First-principles data

Cl loss from SiCl$_4$* to give SiCl$_3$* and Cl* on the Si-terminated (112) facet of tetragonal-phase WSi$_2$ already carrying 6.4 Br adatoms per nm², 1.24 nm² cell by harmonic transition-state theory on r²SCAN+rVV10//rev-vdW-DF2 (remark: the same calculation in rev-vdW-DF2 missed its lab check on clean surfaces' barriers; the surface itself rearranges; the layer rearranges into a lower form than its reference; the layer has a lower arrangement that the search missed; counts from the reactant's rearranged layer; the top may be too high, as its layer is in a higher form than the reactant's; may be too fast, as any rise to the separated fragments isn't counted) -> 200 °C forward rate constant, log10(k/s⁻¹) -8.8, 300 °C forward rate constant, log10(k/s⁻¹) -5.2, 400 °C forward rate constant, log10(k/s⁻¹) -2.7
gaseous Mo((CH3)3CNH)((CH3)3CN)(N(CH3)2)2(OSiH3) by ωB97X-D3(BJ) -> net dipole moment 4.71 D
amorphous HfO$_2$ slab, bare before 2.5 HCl per nm² were added, recoil ejection of Hf from the surface, kick along the outward normal to the Hf atom, which has 5 Hf-O and 2 Hf-Cl bonds to the surface and lies 1.56 Å below the highest atom, 1.19 nm² cell at 0 K by DFT-r2SCAN (remark: a learned potential made the glass) -> mean d_Hf-O to the surface prior to the kick 2.10 Å, mean d_Hf-Cl to the surface prior to the kick 2.96 Å, q(Hf) of the kicked atom (Bader partitioning, before recoil) 2.57 e, average Bader charge on the bonded Cl neighbours prior to recoil -0.69 e, average Bader charge on the bonded O neighbours prior to recoil -1.30 e
(101) face of alpha-cristobalite SiO$_2$ carrying 4.9 hydroxyls per square nanometre as single silanols, N atom (in C9H17HfN2O3; bonded to 2 C and Hf; accepting an H bond from O; one of 2 alike) of the adsorbed product of the step O-Hf(C5H5)(NMe2)2* + O3 → O-Hf(NMe2)2(C5H5O3)* (earlier: HfCp(NMe2)3 binds at O-H and loses NMe2 as HNMe2), coverage 0.61 per nm² by HSE06 ΔSCF on r²SCAN+rVV10 geometries (remark: not checked against measurements; the product may have lower forms) -> N 1s CLS referenced to N bonded to 2 C and Hf in free CpHf(NMe2)3, average of 3 like atoms 0.66 eV
cubic HfC (space group #225), (1 1 0) face, 16.4 Å slab, relaxed in the 1×1 cell, cut between atomic planes 1.64 Å apart, with Hf and C outermost on both sides, for the Hf atom 0.09 Å below the outermost atom by DFT-r2SCAN -> vertical shift from the bulk lattice site (positive towards the vacuum) -0.14 Å, displacement parallel to the surface from the ideal bulk site 0.00 Å, partial charge from Bader analysis 1.84 e, shortest Hf-C interatomic distance 2.17 Å
amorphous mixed oxide of indium, gallium and zinc in the atomic proportions 3:1:1, In atom (neighbours O at 2.08, 2.13, 2.19 and 2.20 Å; nearest metal Ga at 3.05 Å; 1.87 Å from the defect) with the most spin in its sphere at an O vacancy holding one H (charge 0; as H on metal; the missing O was bonded to 2 In and 1 Zn; nearest metals In at 1.9 Å, Zn at 2.0 Å, In at 2.5 Å, Ga at 3.3 Å and In at 3.5 Å) by LAK on r²SCAN geometries (remark: a learned potential made the glass; it may ionize in a larger cell; this form is never the stable one in HSE06) -> s contribution to the local spin moment in the PAW sphere 0.126 electrons, spin-up minus spin-down p occupancy of the atom's PAW sphere 0.104 electrons, local d spin magnetization in the PAW sphere 0.000 electrons
zincblende SiGe, F$_{i}$–O$_{i}$ pair, an ordered alloy, charge 0, spin 1/2, about Cs symmetry, nucleus: Si with 4 Ge at 2.39 to 2.40 Å, 5.95 Å from the atom with the most spin by DFT-HSE06 (remark: this charge is never the stable one; sensitive to the k-mesh; the isotropic part lacks core polarization) -> eigenvalue of A(²⁹Si) closest to zero -15.2 MHz, intermediate-magnitude principal value of the ²⁹Si hyperfine tensor -16.0 MHz, ²⁹Si HF tensor principal value A$_{ii}$ (largest in magnitude) -23.4 MHz
Sb_Ti-doped TiO$_2$ anatase (I41/amd) at 6.25% Ti-site occupancy (1.8×10^21 cm^-3), periodic array of neutral dopants, at the undoped r2SCAN lattice, no spin-orbit coupling by HSE06 on r²SCAN geometries (remark: this method missed its lab check) -> electron optical mass 0.974 m_e, unscreened plasma frequency 1.61 eV